Computed values

With HSE06 on r2SCAN+rVV10 geometries, we obtain for tetragonal (P42/nmc) Hf0.5Zr0.5O2 with La on 6.25% of the cation sites and compensating vacancies on 1.56% of the O sites (clamped to the polar phase's (111) plane at -2% biaxial strain, in its own lowest orientation, one quasi-random Hf15Zr15La2O63 cell) (remark: not checked against measurements; the tetragonal cell is distorted, and is tetragonal only on average) a calculated band gap (counting any defect levels) of 5.7 eV.
With r2SCAN, we obtain for wurtzite Al0.67Sc0.33N with La on 8.33% of the cation sites ((0001) film at -2% biaxial strain, one quasi-random Al28Sc16La4N48 cell) (remark: the same calculation in HSE06 missed its lab check) a calculated band gap (counting any defect levels) of 3.1 eV.
Calculations on Pbcn-phase HfO2 with Co substituting 9.38% of the cations, compensated by O vacancies at 4.69% of O sites (zero external stress, random alloy modelled by one Hf29Co3O61 SQS) with r2SCAN+rVV10 (remark: not checked against measurements) yield a calculated band gap (counting any defect levels) of 1.8 eV.
With r2SCAN+rVV10, we obtain for polar o-ZrO2 with 3.12% of the cations replaced by Ca and 1.56% of the O sites left vacant as compensation ((111) film, 0% epitaxial strain, one Zr31CaO63 SQS supercell) (remark: not checked against measurements) a calculated band gap (counting any defect levels) of 3.9 eV.
With HSE06 on r2SCAN+rVV10 geometries, we obtain for Te-doped monoclinic Hf0.5Zr0.5O2 (P21/c) with 3.12% of cation sites substituted (zero external stress, random alloy modelled by one Zr16Hf15TeO64 SQS) (remark: not checked against measurements) a calculated band gap (counting any defect levels) of 4.4 eV.
With HSE06 on r2SCAN+rVV10 geometries, we obtain for wurtzite Al0.75Sc0.25N alloyed with Y at 16.7% of the cation sites ((0001) layer, +2% biaxial strain, one quasi-random Al28Sc12Y8N48 structure, lowest polarization-inversion path found with no constraint on the path, 48 formula units) a calculated band gap (at the transition state) of 3.6 eV.
With HSE06 on r2SCAN+rVV10 geometries, we obtain for P42/nmc-phase ZrO2 whose cation sites are 6.25% Dy and whose O sites are 1.56% vacant, the vacancies compensating the dopant (zero external stress, random alloy modelled by one Zr30Dy2O63 SQS) (remark: not checked against measurements; 4f levels left out) a calculated band gap (counting any defect levels) of 5.6 eV.
With HSE06 on r2SCAN+rVV10 geometries, we obtain for rutile TiO2 with 1 Al for Ti and 1 F for O in 16 formula units (lowest arrangement found, stress-free, space group Cm) (remark: not checked against measurements) a calculated band gap of 3.5 eV.
With DD-PBE0 on r2SCAN+rVV10 geometries, we obtain for Ca-substituted perovskite SrTiO3 (4 Ca on Sr sites per 8 formula units) (disorder represented by one quasirandom cell (P1), (110) film with both in-plane strains at +2%) (remark: not checked against measurements; for one orientation of the dopants) a calculated band gap of 3.8 eV.
With HSE06 on r2SCAN+rVV10 geometries, we obtain for polar o-Hf0.5Zr0.5O2 with 3.12% of the cations replaced by Mg and 1.56% of the O sites left vacant as compensation ((111) film with ε_xx = ε_yy = +1% in the film plane, one Zr16Hf15MgO63 SQS supercell, homogeneous reversal via space group Pbcm, O atoms traversing the cation planes) a calculated band gap (at the transition state) of 5.0 eV.
Calculations on wurtzite ZnO alloyed with Cd at 33.3% of the cation sites (unstressed, one Zn32Cd16O48 SQS, uniform polarity inversion across the flat-layer hexagonal state) with HSE06 on r2SCAN+rVV10 geometries yield a calculated band gap (at the transition state) of 1.9 eV.
Calculations on monoclinic P21/c Hf0.5Zr0.5O2 with 6.25% cation-site Eu doping and 1.56% of O sites vacant for charge compensation (zero external stress, random alloy modelled by one Hf15Zr15Eu2O63 SQS) with PBEsol (remark: not checked against measurements; 4f levels left out) yield a calculated band gap (counting any defect levels) of 3.5 eV.
Calculations on rock-salt AlN co-doped with 4.17 at.% Zn and 4.17 at.% Si (cation basis) (zero external stress, random alloy modelled by one Al44Zn2Si2N48 SQS) with HSE06 on r2SCAN+rVV10 geometries (remark: this method missed its lab check) yield a calculated band gap (counting any defect levels) of 5.2 eV.
Calculations on a coherent, periodic multilayer of rock-salt-type MgO and BeO with layers parallel to (111) (2 then 1 cation planes per repeat, zero-stress cell, Pc (No. 7)) with DD-PBE0 on r2SCAN+rVV10 geometries (remark: not checked against measurements; the rock-salt cell is probably only metastable; the rock-salt cell is far from its ideal form; functionals give different space groups) yield a calculated band gap of 7.5 eV.
Calculations on P42/nmc-phase Hf0.5Zr0.5O2 whose cation sites are 6.25% Gd and whose O sites are 1.56% vacant, the vacancies compensating the dopant (in-plane lattice fixed to the polar phase's (111) plane at -1% biaxial strain, most stable orientation of this phase, one Hf15Zr15Gd2O63 special quasirandom structure) with HSE06 on r2SCAN+rVV10 geometries (remark: not checked against measurements; 4f levels left out) yield a calculated band gap (counting any defect levels) of 5.7 eV.
With LDA, we obtain for P42/nmc Al:ZrO2 (6.25% Al on the cation sublattice, 1.56% compensating V_O on the O sublattice, dopants filling adjacent (010) cation planes in sequence, indexed in the polar-phase cell) (variable-cell relaxation to zero stress, Zr30Al2O63 supercell) (remark: not checked against measurements) a calculated band gap (counting any defect levels) of 4.0 eV.
Calculations on polar orthorhombic HfO2 with Si substituting for 9.38% of the cations (zero external stress, random alloy modelled by one Hf29Si3O64 SQS) with LDA (remark: not checked against measurements) yield a calculated band gap (counting any defect levels) of 4.3 eV.
With r2SCAN+rVV10, we obtain for polar orthorhombic (Pca21) ZrO2 with Sc on 18.8% of the cation sites and compensating vacancies on 4.69% of the O sites (stress-free, one quasi-random Zr26Sc6O61 cell) (remark: not checked against measurements; a more distorted form of the stress-free polar phase is lower) a calculated band gap (counting any defect levels) of 3.9 eV.
With HSE06 on r2SCAN+rVV10 geometries, we obtain for gadolinium- and titanium-doped Pca2_1 Hf0.5Zr0.5O2 with the two dopants on 6.25% and 3.12% of the cation sites respectively and 1.56% of the O sites vacant for charge compensation (unstressed, one Zr15Hf14Gd2TiO63 SQS, uniform polarization inversion, polar → tetragonal → reversed polar) (remark: 4f levels left out) a calculated band gap (at the transition state) of 4.5 eV.
Calculations on P42/nmc-phase Hf0.5Zr0.5O2 whose cation sites are 3.12% Zn and whose O sites are 1.56% vacant, the vacancies compensating the dopant (zero external stress, random alloy modelled by one Zr16Hf15ZnO63 SQS) with HSE06 on r2SCAN+rVV10 geometries (remark: not checked against measurements) yield a calculated band gap (counting any defect levels) of 5.7 eV.
With HSE06 on r2SCAN+rVV10 geometries, we obtain for wurtzite GaN alloyed with Y at 33.3% of the cation sites ((0001) film, +3% epitaxial strain, one Ga32Y16N48 SQS supercell) (remark: this method missed its lab check) a calculated band gap (counting any defect levels) of 2.7 eV.
Calculations on TiO2:Bi (rutile, 2 Bi_Ti + 1 V_O in 8 f.u.) (space group Cm, lowest-energy configuration sampled, fully relaxed at zero pressure) with DD-PBE0 on r2SCAN+rVV10 geometries (remark: not checked against measurements) yield a calculated band gap of 3.2 eV.
With r2SCAN, we obtain for m-phase ZrO2 (P21/c) containing lanthanum at 6.25% and tungsten at 3.12% of all cations (zero external stress, random alloy modelled by one Zr29La2WO64 SQS) (remark: not checked against measurements) a calculated band gap (counting any defect levels) of 3.0 eV.
With HSE06 on r2SCAN+rVV10 geometries, we obtain for rock salt Al0.75Sc0.25N with Zn on 2.08% of the cation sites and O on 2.08% of the anion sites (stress-free, one quasi-random Al35Sc12ZnN47O cell) (remark: this method missed its lab check) a calculated band gap (counting any defect levels) of 3.1 eV.